DFT-r2SCAN run on ZnS (space group F-43m), Frank partial of interstitial type, Burgers vector 1/3⟨111⟩, line along ⟨110⟩, fault plane (111), lowest core structure found, dipole array with cores 19 Å apart (remark: not checked against measurements) finished: lower end of the bond-angle range at the Zn core = 72 degrees, θ_max at the Zn core = 154 degrees, minimum relative change in atomic Voronoi volume at the Zn core, relative to bulk = -8.8 %, maximum change in atomic Voronoi volume relative to bulk at the Zn core = 8.5 %
DFT-r2SCAN run on aluminum arsenide (AlAs) (space group F-43m), sessile Lomer edge dislocation, Burgers vector 1/2⟨110⟩, line along ⟨110⟩, glide plane (001), core structure: 5/7 ring, dipole array with cores 20 Å apart (remark: not checked against measurements; the crystal between the cell's cores is strongly sheared) finished: lower end of the bond-angle range at the As core = 93 degrees, θ_max at the As core = 127 degrees, minimum relative change in atomic Voronoi volume at the As core, relative to bulk = -10.4 %, maximum change in atomic Voronoi volume relative to bulk at the As core = 16.8 %